BaZn(CN2)2(100) [#61], outermost layer Zn, subsurface N, from the bulk band edges / r²SCAN / valence band maximum below the vacuum level 5.13 eV
C3H9F6N3O2V2 [P2221], (010) surface, ending in 2 H over HC2 (out of H4C2), half a plane of H, half a plane of N, half a plane of H, 2 N, 3 H (out of H4C2), 2 F, C and 2 F, from the bulk band edges / HSE06 / valence band maximum below the vacuum level 5.08 eV
AgInSiSe4(110) [#82], outermost layer a half-occupied layer of Se, subsurface In, from the bulk band edges / HSE06 / valence band maximum below the vacuum level 5.88 eV
CsCuS4(001) [#19], outermost layer Cs, subsurface S, from the bulk band edges / HSE06 / valence band maximum below the vacuum level 4.40 eV
Y3TaO7(001) [#63], outermost layer Y2O3, subsurface 2 O, from the bulk band edges / HSE06 / valence band maximum below the vacuum level 5.33 eV
LiNbO2 [P63/mmc], (0001) surface, ending in half a plane of Li over O, from the bulk band edges / r²SCAN (remark: The ionisation energy lies outside the usual range, so it may be wrong) / valence band maximum below the vacuum level 1.24 eV
hexagonal La2O3 [P-3m1], (10-10) surface, ending in half a plane of O over LaO, from the bulk band edges / r²SCAN / valence band maximum below the vacuum level 4.81 eV
BiInO4(010) [#13], outermost layer 2 O, subsurface In, from the bulk band edges / r²SCAN / valence band maximum below the vacuum level 7.71 eV
SrAg2Te2 [P-3m1], (10-11) surface, ending in Ag over Te, from the bulk band edges / r2SCAN+rVV10 / valence band maximum below the vacuum level 4.51 eV
AgInGa4Te8(001) [#5], outermost layer Te, subsurface AgGa, from the bulk band edges / HSE06 / valence band maximum below the vacuum level 5.89 eV
Sn2Te5 [C2/m], (20-1) surface, ending in Te over Te and Sn, from the bulk band edges / r2SCAN+rVV10 / valence band maximum below the vacuum level 4.66 eV
double perovskite Ba2MnMoO6(111) [#225], outermost layer a half-occupied layer of Mn, subsurface BaO3, from the bulk band edges / HSE06 / valence band maximum below the vacuum level 4.01 eV